compound & case & method & remark & initial-state O 1s core-level shift (CLS) from the mean O binding energy in the defect-free film [eV] & change in the atom's initial-state O 1s binding energy on introducing the defect [eV] \\
\hline
amorphous In-Ga-Zn oxide (In:Ga:Zn = 1:2:1) & O atom (bonded to 1 In and 2 Ga; 3.62 Å from the defect) at an O vacancy (charge +2; the missing O was bonded to 1 In, 1 Ga and 1 Zn; nearest metals Zn at 2.4 Å, Ga at 2.8 Å, In at 2.9 Å, Ga at 3.1 Å and Ga at 3.2 Å) & r²SCAN & not checked against measurements; a learned potential made the glass; without the cell's charged background, about 0.2 eV higher per unit of positive charge; with the core hole its sign may differ & -0.08 & 0.08 \\